Compound; Case; Theory; Remark; IR intensity per cell from the dynamic dipole normal to the surface [km/mol]
a-SiO2 surface at a coverage of 4.1 OH/nm²; band of the bend of OH bonded to Mo and Si (one mode per cell) at the reacting site before the step O-H* + O-MoOCl3* → (O)2MoOCl2* + HCl (earlier: MoOCl4 binds at O-H and loses Cl as HCl), 1.5 nm² cell; rev-vdW-DF2; "not checked against measurements; one small patch, and a learned potential made the glass"; 30